Simulation summary

Calculations on the self-trapped-hole peroxide state (q = +2) in a-In-Ga-Zn-O with In:Ga:Zn = 4:1:1 (on atoms within a few Å of an O site at the top of the valence band, originally bonded to Ga at 1.83 Å, Zn at 1.94 Å, Zn at 2.10 Å, In at 2.17 Å) with HSE06 hybrid DFT (remark: a learned potential made the glass; not checked against measurements, and a related check on crystals missed; a single hole may be bound too weakly; one site in one model; includes a lasting rearrangement of the glass; a lower form of another sort isn't counted) yield a defect correlation energy U_eff of -1.05 eV.
With ωB97M-V//ωB97X-D3(BJ), we obtain for the gas-phase dissociation MoO(NMe2)⁻ → MoO + NMe2⁻ (remark: not checked against measurements) a D(0 K) of 3.95 eV.
Calculations on an isolated pair of neutral Kr and W atoms (lowest electronic state found, relative to the separate atoms) with scalar-relativistic LDA (remark: not checked against measurements; lacks spin-orbit coupling, which matters here) yield an interatomic potential at 1.1 Å of 139.9 eV, an interatomic potential at 1.2 Å of 91.13 eV, an interatomic potential at 1.3 Å of 60.32 eV, an interatomic potential at 1.4 Å of 40.24 eV, an interatomic potential at 1.5 Å of 26.41 eV and an interatomic potential at 1.6 Å of 17.24 eV.
With r2SCAN+rVV10, we obtain for the reaction [C5H7O2]* + Mo(C6H6)2 → [C5H7O2]Mo(C6H6)* + C6H6 at a full inhibitor layer of acetylacetone (enol) (bound by Hacac → C5H7O2* + ½ H2; 3.4 per nm²), less one molecule per cell, on pristine (100) surface of TiN (1.78 nm² cell) (remark: not checked against measurements; a structure isn't fully relaxed; the top may be a constrained point on the way into the layer) a TS energy relative to separated reactants of 1.20 eV.
With scalar-relativistic Hartree-Fock, we obtain for an isolated pair of neutral Zr and Bi atoms (lowest electronic state found, head-on collision, by centre-of-mass energy) (remark: not checked against measurements; lacks spin-orbit coupling, which matters here) a closest-approach distance at 3 eV of 2.201 Å, a closest-approach distance at 10 eV of 1.912 Å, a closest-approach distance at 30 eV of 1.622 Å, a closest-approach distance at 100 eV of 1.287 Å and a closest-approach distance at 300 eV of 1.004 Å.
With HSE06 hybrid DFT, we obtain for an arsenic atom occupying an oxygen lattice site (As<sub>O</sub>) in ZnO (in its lowest form at each charge) (remark: not checked against measurements) a lowest principal elastic dipole moment at charge 0 (positive sign: defect expands the lattice) of 12.5 eV, an intermediate principal elastic dipole component, charge 0 (sign convention: positive = expansive) of 15.9 eV and a P<sub>1</sub> in the 0 charge state (elastic dipole principal values ordered P<sub>1</sub> ≥ P<sub>2</sub> ≥ P<sub>3</sub>, positive for dilatation of the crystal) of 16.7 eV.
With rev-vdW-DF2, we obtain for the surface reaction IrF<sub>6</sub>_ads → IrF<sub>5</sub>_ads + F_ads on Ir(111) with 7.8 × 10¹⁴ cm⁻² of preadsorbed Si (1.03 nm² cell) (remark: this method missed its lab check on clean surfaces' barriers; the surface itself rearranges; it binds differently on the clean surface; further bonds break past the saddle) a transition-state destabilisation relative to the clean surface, both energies referenced to the gas (positive = less stable) of -2.32 eV.
Calculations on an m-HfO<sub>2</sub> (111) slab in vacuum (P21/c, 5 cation layers) (with 2 H2O taken up on each face per 49 Å² cell) with LDA on r2SCAN+rVV10 geometries (remark: not checked against measurements) yield a relative energy ΔE taking the bulk m-phase (P21/c) and isolated H<sub>2</sub>O at 0 K as zero of 76.4 meV per cation.
With GGA-PBEsol, we obtain for the band of the antisymmetric deformation of SiH3 bonded to Ge (2 modes per cell) at the reacting site after the step SiH4(g) → SiH3* + H* (at two bonded surface atoms (bare Ge and bare Ge)) on Si(110) covered with hydrogen except at the reacting site (1.3 nm² cell) (remark: the product may have lower forms) an intensity-weighted ⟨ν̃_harm⟩ of 883 cm^-1.
With r2SCAN+rVV10, we obtain for an unsupported (101) nanosheet comprising 8 cationic layers of orthorhombic Pca21-Hf<sub>0.5</sub>Zr<sub>0.5</sub>O<sub>2</sub> (polar axis c, Hf and Zr in alternate planes, with 2 H2O taken up on each face and 1 × (H⁺ taken off on the positive face and H⁺ added on the negative face) per 37 Å² cell) (remark: not checked against measurements) a relaxation of the metal-layer spacing d_1,2 compared with the bulk crystal (first layer on the positive side of the polarization) of -5.7 %, a relaxation of the metal-layer spacing d_2,3 compared with the bulk crystal (first layer on the positive side of the polarization) of 3.3 %, a relaxation of the metal-layer spacing d_3,4 compared with the bulk crystal (first layer on the positive side of the polarization) of -1.6 %, a relaxation of the metal-layer spacing d_4,5 compared with the bulk crystal (first layer on the positive side of the polarization) of 0.6 %, a relaxation of the metal-layer spacing d_5,6 compared with the bulk crystal (first layer on the positive side of the polarization) of -0.6 % and a relaxation of the metal-layer spacing d_6,7 compared with the bulk crystal (first layer on the positive side of the polarization) of 0.6 %.
With transition-state theory on ωB97M-V//r2SCAN+rVV10, we obtain for the reaction C4H7O2* + H* → nPrCOOH at a full inhibitor layer of butanoic acid (bound by nPrCOOH + OH* → C4H7O2* + H2O; 4.5 per nm²) on a-Al<sub>2</sub>O<sub>3</sub> with an OH site density of 7.2 sites/nm² (1.11 nm² cell) (remark: r2SCAN+rVV10 missed its lab check on layers' densities and losses; one patch of a glass that a learned potential made; other bonds change too; the loss may only thin the layer; the slab has a lower form) a log10 of the net rate per site in s⁻¹ at 150 °C, for this reaction in the absence of competing ones of -9.2, a log10 of the net rate per site in s⁻¹ at 250 °C, for this reaction in the absence of competing ones of -3.7, a log10 of the net rate per site in s⁻¹ at 350 °C, for this reaction in the absence of competing ones of 0.0 and a log10 of the net rate per site in s⁻¹ at 450 °C, for this reaction in the absence of competing ones of 2.6.
With HSE06 hybrid DFT, we obtain for Li on Zn's site next to N on O's site in InGaZnO4 in P2/m (Ga and Zn ordered in rows, charge -1, spin 1/2, on the O site with 2 Ga and 2 Zn at a mean 2.03 Å, about Cs symmetry, nucleus: In with 6 O at 2.15 to 2.22 Å, 3.14 Å from the atom with the most spin) (remark: the isotropic part lacks core polarization) a ¹¹⁵In hyperfine A-tensor eigenvalue with the smallest absolute value of -34.5 MHz, an indium-115 hyperfine tensor eigenvalue with the second-largest absolute value of -35.0 MHz and a ¹¹⁵In HFC tensor principal value of greatest magnitude of -35.6 MHz.
With r2SCAN meta-GGA, we obtain for the nitrogen-carbon pair (N<sub>O</sub>–C<sub>O</sub>) in monoclinic Ga<sub>2</sub>O<sub>3</sub> (charge +1, on the O site with 3 Ga at 1.84 to 1.94 Å) a net Bader charge of one gallium atom located 2.3 Å from the center of the defect, for the lower-valued of 2 kinds of site there of 1.69 e, a Bader charge of one Ga atom 2.3 Å from the defect center (higher value of the 2 types at that distance) of 1.83 e, a net Bader charge of one gallium atom located 2.4 Å from the center of the defect, for the lower-valued of 2 kinds of site there of 1.83 e, a Bader charge of one Ga atom 2.4 Å from the defect center (higher value of the 2 types at that distance) of 1.94 e, an avg. Bader charge (4 O sites, 2.8 Å from defect center) of -1.30 e and an avg. Bader charge (2 Ga sites, 3.1 Å from defect center) of 1.91 e.
Calculations on a tetragonal PbTiO<sub>3</sub>(001) film (space group P4mm) between two short-circuited SrO-terminated SrRuO<sub>3</sub>(001) electrodes (13 cation planes thick, ending in TiO2, cubic perovskite SrRuO3 strained to fit the film, abrupt single-domain model, polarity named as it started) with r2SCAN+rVV10 (remark: not checked against measurements; the film lost most of its polarization as it relaxed; sensitive to spin) yield a D at the film center of 17.7 μC/cm².
With transition-state theory on rev-vdW-DF2//r2SCAN+rVV10, we obtain for bis(ethylcyclopentadienyl)ruthenium adsorbed on a full inhibitor layer of HCOOH (bound by HCOOH → CHO2* + ½ H2; 7.6 per nm²) on pristine Ru(0001) (1.57 nm² cell) (remark: not checked against measurements; with estimated vibrations) an Arrhenius desorption activation energy of the intact molecule at 250 °C of 0.65 eV, a log10 of the rate coefficient for molecular desorption in s⁻¹ at 150 °C of 10.5, a log10 of the rate coefficient for molecular desorption in s⁻¹ at 250 °C of 12.0 and a log10 of the rate coefficient for molecular desorption in s⁻¹ at 350 °C of 13.0.
Calculations on an arsenic atom occupying an aluminum lattice site (As<sub>Al</sub>) in cubic AlP (charge +2) with HSE06 hybrid DFT yield a diagonal element of the isotropic on-site force-constant matrix of As of 14.1 eV/Å².